First-principles data

- tetragonal (P42/nmc) ZrO2 with Sc on 12.5% of the cation sites and compensating vacancies on 3.12% of the O sites, clamped to the polar phase's (111) plane at +2% biaxial strain, in its own lowest orientation, one quasi-random Zr28Sc4O62 cell: HSE06 on r²SCAN+rVV10 geometries (remark: the same calculation in r2SCAN+rVV10 missed its lab check; the tetragonal cell is distorted, and is tetragonal only on average) energy relative to the monoclinic film -22.5 meV per formula unit
- F⁻-induced Si–N bond scission in SiF3-N(SiH3)2 (a cluster representing silicon nitride) in water, without additional explicit water molecules, etchant 1 mol L⁻¹, associative route: r²SCAN-D4/SMD//B3LYP-D4 (remark: this method missed its lab check; no saddle was found, so a constrained structure stands in for it; in ωB97M-V/SMD it lies below a neighboring minimum, so is no barrier from that side; with so few waters the separated reactants lie too high, so the etchant seems too reactive) Gibbs energy of the second transition state relative to the separated reactants (Si-N breaks, 25 °C) 31.2 kJ/mol
- gaseous HfO2, name: hafnium dioxide: CCSD(T)//ωB97X-D3(BJ) adiabatic electron affinity 2.10 eV
- W atom occupying an Ti site in amorphous TiSi, mean across local environments, one per site: r²SCAN (remark: not checked against measurements; a learned potential made the glass; only 2 sites gave a value; sites were chosen for an easy hop of the host's atom) binding energy to a neighbouring Ti vacancy (positive if they attract) -0.13 eV, activation energy of the vacancy hop relative to Ti's own (barrier difference less binding) 0.53 eV
- HF-mediated Si–O bond scission in the SiO2 model cluster Si(OH)2F-OSi(OH)3 in water, 1 explicit waters beyond the reactants, c(etchant) = 1 mol/L, associative: ωB97M-V/C-PCM//B3LYP-D4 (remark: this method missed its lab check; the change with temperature is unreliable) log10 of the Eyring rate per bond in s⁻¹ (80 °C, 1 mol/L of etchant) 2.3
- the gas-phase silylation ScBr3 + Si2Cl6 → Sc(SiCl3)Br2 + SiBrCl3: PBE0-D3(BJ)//ωB97X-D3(BJ) (remark: not checked against measurements; the saddle lies below the separated products) activation enthalpy at 298 K (from separated reactants, singlet path) 61.4 kJ/mol
- reaction Al(iPr-amd)(C2H5)2* → Al(iPr-amd)(C2H5)* + C2H5* on Al-terminated NiAl(100), iPr-amd: N,N'-diisopropylacetamidinate: harmonic transition-state theory on rev-vdW-DF2 (remark: this method missed its lab check on barriers) log10 of the backward rate constant in s⁻¹ (300 °C, per site at unit coverages) 0.2, log10 of the reaction probability per collision from the gas (300 °C) 0.0
- wurtzite GaN, complex of Mn on the Ga site and Al on the Ga site (Mn_Ga–Al_Ga), charge -1, spin 5/2, about C1 symmetry, nucleus: Mn with 4 N at 2.07 to 2.08 Å, part of the defect and with the most spin: PBEsol on HSE06 geometries (remark: not checked against measurements) quadrupole coupling eQVzz/h of ⁵⁵Mn 2.00 MHz
- molybdenum phosphide (MoP) (space group P-6m2), vacancy-mediated Cd diffusion, at a Mo lattice site with a paired Mo vacancy, rich limits bounded by the pure elements or by spontaneously forming vacancies, no competing compounds included: r²SCAN (remark: this method missed its lab check; a structure wasn't relaxed in its final electronic state; a saddle isn't fully relaxed; diffusion in real samples may be far faster) activation energy of diffusion with equilibrium vacancies (Mo-rich) 5.88 eV, activation energy of diffusion with equilibrium vacancies (P-rich) 4.46 eV
- (100) surface of Si0.5Ge0.5 with each dimer capped by OH at silicon and H at germanium, the groups alternating sides along the row, reacted SiHCl3 (split into Cl3HOSi (with OH from the slab, with no bond to the surface) and H (on Si)), areal coverage of 0.82 per square nanometer: r²SCAN on r²SCAN+rVV10 geometries (remark: one random arrangement of the alloy; other products may be lower) shift of the vacuum level by the adsorbate (relative to the adsorbate-free surface) 0.34 eV
- atomic S on the Al-terminated γ-TiAl(110) surface, indices of the four-atom cell, 1.5 S atoms/nm², most stable site: BEEF-vdW on rescaled rev-vdW-DF2 geometries (remark: the same calculation in rev-vdW-DF2 missed its lab check on pure metals) adsorption energy (S taken from gaseous H2S minus H2, negative if exothermic) -2.12 eV
- ZnTe:I (F-43m, N_I = 5.6×10²⁰ cm⁻³, 3.12% of Te sites), periodic doping, neutral charge state, lattice vectors held at pristine r2SCAN+rVV10 values, SOC off: r²SCAN (remark: not checked against measurements; the sampled k-points may miss some valleys) Fermi level above the conduction band edge 0.583 eV
- Ta (space group Im-3m), randomly placed Ni atoms on Ta sites, concentration of 12.0 per 100 host sites: GGA-PBEsol root-mean-square displacement of the atoms from their lattice sites 0.09 Å, largest principal strain against the perfect crystal at equal volume (in any cell, uncertain by up to 2 points) 0.7 %
- the aqueous cleavage of the Si-O bond of Si(OH)2F-OSiH3 (a cluster model of SiO2) by HF2⁻, 2 further explicit waters, etchant at 1 mol/L, an alternative to the lowest path found, associative path: ωB97M-V/C-PCM//B3LYP-D4 (remark: this method missed its lab check) Gibbs energy barrier at 25 °C (largest rise from the reactants or any minimum reached first) 36.4 kJ/mol
- a-In-Zn-O (cation ratio In:Zn = 1:2), Zn atom (bonded to 5 O; 3.29 Å from the defect) at interstitial H (charge -1; as H on metal; nearest metals In at 1.9 Å, In at 2.0 Å, Zn at 2.8 Å, In at 2.9 Å and Zn at 3.1 Å): r²SCAN (remark: such values missed their lab check; a learned potential made the glass; usually not the lowest form at this charge) quadrupole coupling C_Q of ⁶⁷Zn -34.2 MHz, field-gradient asymmetry η 0.42
- dissociation of adsorbed HCOOH to adsorbed CHOH and O on Mo(110) with 2.3 preadsorbed acetylacetonate ligands per nm², 1.75 nm² cell, acac: acetylacetonate: rev-vdW-DF2 (remark: this method missed its lab check on clean surfaces' barriers; the layer has a lower arrangement that the search missed) activation barrier from the adsorbed reactant 0.12 eV, reverse activation barrier from the separately adsorbed products 1.63 eV
- step N2O* → N2* + O* on hfac-precovered Ir(111) (1.9 hfac/nm²), 1.61 nm² cell, hfac: hexafluoroacetylacetonate: r²SCAN+rVV10//rev-vdW-DF2 (remark: the same calculation in rev-vdW-DF2 missed its lab check on clean surfaces' barriers) activation barrier from the adsorbed reactant 0.17 eV, reverse activation barrier from the separately adsorbed products 2.39 eV, energy of the transition state relative to the gas-phase reactant -0.56 eV
- Ti2CN (space group I4_1/amd), vacancy-mediated Au diffusion, ordered compound, not a random alloy, X_Ti–V_Ti pair (X = migrating atom): PBEsol on r²SCAN geometries (remark: not checked against measurements; the host rearranges differently round the pair and the lone vacancy) solute-vacancy binding energy (positive if they attract) 1.00 eV
- α-Ge, complex of a substitutional Sb impurity and a substitutional Al impurity (Sb_Ge–Al_Ge), at the measured lattice, charge 0, atom: Al with 3 Ge at 2.43 Å and 1 Sb at 2.63 Å, part of the defect: HSE06 ΔSCF on r²SCAN geometries (remark: such values missed their lab check, which had only other elements; one k-point can split like atoms by about 0.3 eV) core-level Al 2p binding-energy shift (relative to Al on Ge's site at charge -1) 0.46 eV
- Si-Si bond breaking by HF in the presence of H3O⁺ in water for silicon modeled as a SiHF2-SiH3 cluster, 3 additional explicit water molecules, 1 M preassociated etchant, associative pathway: DLPNO-CCSD(T)/CBS//B3LYP-D4 plus ωB97M-V/SMD solvation (remark: this method missed its lab check) Gibbs energy barrier at 25 °C (largest rise from the reactants or any minimum reached first) 119.5 kJ/mol, log10 of the Eyring rate per bond in s⁻¹ (25 °C, 1 mol/L of preassociated etchant) -8.1
- β-PbF2 (111) surface, reaction Pb* + NH3(g) → Pb(NH3)* at a top Pb atom (originally bonded to 7 F), cell area 1.35 nm²: ωB97M-V//r²SCAN+rVV10 (remark: not checked against measurements) reaction energy of the ligand's uptake -0.53 eV
- alpha-quartz SiO2 (space group P3221), Al on Si's site next to Sn on Si's site, charge 0, spin 1/2, about C1 symmetry, nucleus: O with 1 Al at 1.82 Å and 1 Sn at 1.98 Å, with the most spin: DD-PBE0 on HSE06 geometries (remark: HSE06, which gave the structure, may spread the hole too far) isotropic ¹⁷O hyperfine coupling a -57.5 MHz, axial ¹⁷O hyperfine coupling b (A∥ = a + 2b) -131 MHz, quadrupole coupling eQVzz/h of ¹⁷O -13.9 MHz, net spin on the atom (in its Voronoi cell) 0.889 electrons
- carbon-bridged OSG (SiCOH) with bridging CH2:O = 1:3 (model Si32C16O48H32), reaction Si-O + CH3OH → Si-OCH3 + H-O of one molecule with one Si-O bond, on average for 3 bonds taken as representative: r²SCAN+rVV10 (remark: barely checked against measurements; the glass is a bond-switching model; probably about 0.2 eV too low, to judge by coupled cluster on molecules; a higher saddle may lie on the way; at some sites a higher saddle may lie on the way) transition-state energy (relative to the free gas and the empty glass) 1.74 eV, activation barrier (from the molecule's lowest state beside the bond) 2.37 eV
- the reaction Ni(CH2CHCH2)* + H* → Ni* + CH3CHCH2* on Al-terminated Ni2Al3(10-11): optB88-vdW//rev-vdW-DF2 (remark: the same calculation in rev-vdW-DF2 missed its lab check; the surface itself rearranges; the saddle is only one stage's, and another may be higher; DFT didn't follow the whole path) activation barrier from the separately adsorbed reactants 1.27 eV
- reaction Ti(CH3)2Cp2* → Ti(CH3)Cp2* + CH3* on Si/Ti-terminated C54-TiSi2(131) (axes a < b < c): harmonic transition-state theory on r²SCAN+rVV10//rev-vdW-DF2 (remark: the same calculation in rev-vdW-DF2 missed its lab check on barriers; an adsorbate's ring lies on the surface, and has nearly left its metal; the barrier may be too low, as DFT didn't follow the whole path) log10 of the backward rate constant in s⁻¹ (300 °C, per site at unit coverages) 1.7
- reaction Ru(CH2CHCH2)2(cod)* → Ru(CH2CHCH2)(CH2CHCH)(cod)* + H* on Ru(0001) precovered with 7.5 CO per nm², 1.59 nm² cell, cod: 1,5-cyclooctadiene: harmonic transition-state theory on r²SCAN+rVV10//rev-vdW-DF2 (remark: the same calculation in rev-vdW-DF2 missed its lab check on clean surfaces' barriers; any barrier to entering the layer is left out; may be too fast, as any rise to the separated fragments isn't counted) log10 of the reaction probability per collision from the gas (300 °C, if the layer doesn't block it) 0.0
- amorphous Ta2O5 with 4.7 OH per nm², Zr atom (in C7H12NOZr; bonded to O, N and 5 C, and to O of the surface) of the adsorbed product of the step O-Zr(C5H5)(NMe2)2* + H2O → O-Zr(C5H5)(NMe2)(OH)* + HNMe2 (earlier: ZrCp(NMe2)3 binds at O-H and loses NMe2 as HNMe2), coverage 0.79 per nm²: HSE06 ΔSCF on r²SCAN+rVV10 geometries (remark: its lab check passed, but had no case like this; one small patch, and a learned potential made the glass; the surface is metastable, as it has a lower form; its calibration, in a metal, may not carry over; the product may have lower forms; less sure for a transition metal in a compound) core-level Zr 3d5/2 binding energy (from the vacuum level of the adsorbate-free surface, calibrated to one measured line) 185.81 eV
- cubic BAs (space group F-43m), vanadium on the B site, M_tot = 2 μ_B at q = 0, M_tot = 3 μ_B at q = -1, metastable state at q = -1: HISS (remark: such barriers missed their lab check, and real ones can be far lower) Marcus capture barrier (electron capture at charge 0) 0.05 eV
- a-Ga-Zn-O (cation ratio Ga:Zn = 1:2), Ga atom (with a share of the trapped electrons; neighbours O at 1.86, 1.87 and 1.92 Å; nearest metal Ga at 2.62 Å; 1.56 Å from the defect) at an O vacancy (charge 0; the missing O was bonded to 3 Ga and 1 Zn; nearest metals Ga at 1.6 Å, Ga at 1.7 Å, Ga at 2.1 Å, Zn at 2.4 Å and Ga at 3.1 Å): r²SCAN (remark: such values missed their lab check; a learned potential made the glass) quadrupole coupling C_Q of ⁷¹Ga -11.8 MHz, field-gradient asymmetry η 0.58
- ZrCl4 on the fully C–H terminated 4H-SiC(000-1) surface, not dissociated, surface concentration 1.02E14 cm-2: r²SCAN+rVV10 deformation energy of the surface 0.00 eV, deformation energy of the adsorbate 0.00 eV, interaction energy of the deformed adsorbate and surface -0.39 eV, nonlocal dispersion term of the adsorption energy -0.31 eV, zero-point energy change on adsorption 0.01 eV, highest harmonic wavenumber of the adsorbate 425 cm-1
- Si2CN4 (space group Aea2), Pb on the Si site (Pb_Si): r²SCAN unpaired electrons (charge 0) 0.0, unpaired electrons (charge -1) 1, unpaired electrons (charge -2) 0.0, local moment on the Pb atom (charge -1, in its PAW sphere) 0.17 μB
- w-Al0.67Sc0.33N(0001) capacitor (Pt(111) electrodes, shorted, V = 0), 8 cation planes thick, ordered alloy with zigzag chains of the rarer cation, fcc Pt strained to fit the film, abrupt single-domain model, polarized from bottom to top, with one added N atom in the layer of cation plane 6 from the bottom, one per 55 Å², neutral cell: r²SCAN+rVV10 (remark: not checked against measurements) distance from the added N to the nearest Sc (after relaxation) 2.10 Å, distance from the added N to the nearest N (after relaxation) 1.38 Å, distance from the added N to the nearest Al (after relaxation) 1.82 Å